wurtzite-structure GaN with an overall cation-site Sc fraction of 41.7% and the dopants placed only in every other basal plane, σ = 0, Ga28Sc20N48 supercell by r2SCAN+rVV10 (remark: not checked against measurements) → basal-plane static dielectric constant at fixed strain 11.31, c-axis static dielectric constant, strain-clamped 12.71
gas-phase addition pathway from MoO2Br2 + CH3OH to MoO(CH3O)(OH)Br2 by transition-state theory with Eckart tunneling on ωB97M-V//ωB97X-D3(BJ) (remark: not checked against measurements; may be far slower at low pressure) → base-10 logarithm of the limiting high-pressure rate constant k∞ in cm³ molecule⁻¹ s⁻¹ at 100 °C -24.2, base-10 logarithm of the limiting high-pressure rate constant k∞ in cm³ molecule⁻¹ s⁻¹ at 200 °C -22.3, base-10 logarithm of the limiting high-pressure rate constant k∞ in cm³ molecule⁻¹ s⁻¹ at 300 °C -20.9, base-10 logarithm of the limiting high-pressure rate constant k∞ in cm³ molecule⁻¹ s⁻¹ at 400 °C -19.9
wurtzite AlN, nitrogen antisite on the aluminum site, net magnetization 1 μB (q = -1), 2 μB (q = -2) by DD-r2SCAN + one-dimensional multiphonon theory with HSE06 coupling (remark: one vibration describes it poorly; such values missed their lab check badly, and real capture can be far faster) → direct non-radiative multiphonon capture cross-section for electrons at 300 K, defect initially in charge state -1 1.1e-18 cm²
theta-Al2O3, nitrogen replacing oxygen paired with a vacant aluminum site, Cs-symmetric center with net charge +3 at a 3-coordinated oxygen position by r²SCAN → mean N–O distance (defect N to 3 O neighbours) 1.338 angstrom, total magnetic moment (spin contribution) 1 μB
CSi (P63mc), V_Si at the C-core 30° Shockley partial dislocation on the basal plane, 4H polytype, Burgers vector 1/3⟨1-100⟩, line along ⟨11-20⟩, glide plane (0001), core structure: glide set, with its core atoms paired along the line, one defect per 12.3 Å of line by r²SCAN (remark: this method missed its lab check in Si; a neighbour fills the vacancy at the core or in the bulk) → dislocation binding energy with the Fermi level at the middle of the band gap, positive if attractive, defect charge +1 in the bulk and 0 at the dislocation core 3.00 eV, segregation energy to the dislocation for charge state +1, sign chosen so that positive means attraction 2.68 eV, segregation energy to the dislocation for charge state 0, sign chosen so that positive means attraction 3.42 eV, segregation energy to the dislocation for charge state -1, sign chosen so that positive means attraction 2.87 eV
cyclo[CCCH2CHCHCHCH2CH]* + O* → cyclo[CCCH2CHCHCCH2CH]* + OH* on Rh(111) by RPBE//rev-vdW-DF2 → ΔE‡ from the separately adsorbed reactants 1.54 eV
amorphous HfO2 with 6.7 OH per nm², reaction O-H* + HfCpCl3 → O-Hf(C5H5)Cl2* + HCl (HfCpCl3 = trichloro(cyclopentadienyl)hafnium) at a full inhibitor layer of bis(dimethylamino)dimethylsilane (bound by SiMe2(NMe2)2 + H* → SiC4H12N* + C2H7N; 1.7 per nm²), 1.19 nm² cell, gas at 10 Pa by transition-state theory on r2SCAN+rVV10 (remark: not checked against measurements; from a constrained structure, not a true saddle; one patch of a glass that a learned potential made; with estimated vibrations) → log10 of the net rate per site in s⁻¹ at 150 °C, for this reaction in the absence of competing ones -8.9, log10 of the net rate per site in s⁻¹ at 250 °C, for this reaction in the absence of competing ones -7.1, log10 of the net rate per site in s⁻¹ at 350 °C, for this reaction in the absence of competing ones -5.9
Mo (Im-3m), free-standing 0.63 nm thick (100) film, 4 atomic layers, with 10.1 F atoms/nm² adsorbed in an ordered layer on the top face by r²SCAN → optimized spacing between layers 1 and 2, counted from the top surface 1.478 angstrom, optimized spacing between layers 2 and 3, counted from the top surface 1.662 angstrom, optimized spacing between layers 3 and 4, counted from the top surface 1.352 angstrom
sinoite (N2OSi2), silver replacing silicon by DD-RSH-CAM (remark: less sure for a partly filled d or f shell; the host's gap may be too wide) → ε(+/0) − Ev 1.68 eV, Ec − ε(+/0) 6.43 eV, ε(0/−) − Ev 2.35 eV, Ec − ε(0/−) 5.76 eV, ε(−/2−) − Ev 3.49 eV, Ec − ε(−/2−) 4.62 eV
atomic N adsorbed on Si(100)-(2×1), with one F on each dimer atom, 0.85/nm² coverage by r2SCAN+rVV10 (remark: not checked against measurements; the gap nearly closes, so it's sensitive to the cell and method; a bond of the surface opens) → adsorption energy (negative if bound) -5.34 eV, adsorption energy per half N2 molecule consumed, free N2 as reference -0.54 eV
the gas-phase dissociative electron attachment e⁻ + AlMe2(SMe) → AlMe(SMe) + CH3⁻ by r2SCAN-D4//ωB97X-D3(BJ) (remark: not checked against measurements) → thermodynamic threshold energy at 0 K 3.34 eV
gas-phase reaction e + NbF3Cl2 → NbF3Cl + Cl⁺ + 2e by PBE0-D3(BJ)//ωB97X-D3(BJ) (remark: not checked against measurements) → thermodynamic threshold energy at 0 K 16.40 eV